Computed values

| Compound | System | Functional | Remark | E_seg relative to a substitutional site in bulk Mo (negative if bound) [eV] |
|---|---|---|---|---|
| Al at the bcc Mo Σ17 (530)[001] symmetric tilt grain boundary | substituted for Mo where the boundary is most open, one solute atom per 0.87 nm² of grain boundary | r2SCAN | this method missed its lab check | 0.05 |